Ti2BN [Cmcm] (-1.5% uniaxial strain along [010]) was studied in PBEsol, where its density of states within about 0.2 eV of the Fermi level equals 0.358 states/eV per atom, its energy relative to the unstrained cell equals 2.516 meV/atom and its uniaxial stress, positive in tension equals -5.413 GPa. Within WC, Ag2InGaSe4 [P-3m1] is found to have a density of states within about 0.2 eV of the Fermi level of 0.096 states/eV per atom. Within PBEsol, stannite BeCu2SnSe4 [I-42m] (on the lattice of BeCu2GeSe4) is found to have a density of states within about 0.2 eV of the Fermi level of 0.075 states/eV per atom. Within HSEsol, ScHfP [P4/nmm] is found to have a density of states within about 0.2 eV of the Fermi level of 0.567 states/eV per atom. Ta4GaGeC2 [P-6m2] was studied in PBEsol, where its density of states within about 0.2 eV of the Fermi level equals 0.368 states/eV per atom. Within LDA, NbPtCu4 [F-43m] is found to have a density of states within about 0.2 eV of the Fermi level of 0.596 states/eV per atom. RuCo4Ni3 [Pmmm] was studied in MS0, where its density of states within about 0.2 eV of the Fermi level equals 0.933 states/eV per atom, its spin polarisation near the Fermi level equals -6.78 % and its largest spin moment on one atom equals 1.931 μB. Within LDA+SOC, V2Cr2Al5 [Immm] (+2% (001) biaxial strain) is found to have a density of states within about 0.2 eV of the Fermi level of 0.844 states/eV per atom, a largest spin moment on one atom of 0.895 μB and a largest orbital moment on one atom, in size of 0.004 μB. Within r2SCAN, Sr2MgGa2As4 [C2/m] (+3% shear strain between [100] and [010]) is found to have a density of states within about 0.2 eV of the Fermi level of 0.078 states/eV per atom, an energy relative to the unstrained cell of 1.548 meV/atom and a shear stress of 0.692 GPa. Within HSE06, MgZr2Pt4Zn [R-3m] is found to have a density of states within about 0.2 eV of the Fermi level of 0.445 states/eV per atom. CaSn2Bi2 [R-3m] (-3% biaxial strain in the (10-10) plane) was studied in HSE06, where its density of states within about 0.2 eV of the Fermi level equals 0.067 states/eV per atom, its energy relative to the unstrained cell equals 13.11 meV/atom and its mean in-plane stress, positive in tension equals -2.243 GPa. Within LDA, Ru2CoNiSi4 [Cmmm] (+0.5% (010) biaxial strain) (remark: doubtful: the average over energy may be far from the value at the Fermi level itself, and can even change the other way) is found to have a density of states within about 0.2 eV of the Fermi level of 0.636 states/eV per atom. Sn3S2Te4 [P3m1] ([11-20] axis strained uniaxially by +3%) was studied in HSE06+D3(BJ), where its density of states within about 0.2 eV of the Fermi level equals 0.173 states/eV per atom. HfFeGe [P63/mmc] was studied in r2SCAN, where its density of states within about 0.2 eV of the Fermi level equals 1.027 states/eV per atom, its spin polarisation near the Fermi level equals -46.63 % and its largest spin moment on one atom equals 2.427 μB. Within r2SCAN, W3Mo2Ru3 [Pm] is found to have a density of states within about 0.2 eV of the Fermi level of 0.946 states/eV per atom. La3RhCd3Sn2 [P-62m] was studied in revTPSS, where its density of states within about 0.2 eV of the Fermi level equals 0.491 states/eV per atom.